Hf6VMoSi4 in C2/m by MS0 => calculated energy band gap 0.00 eV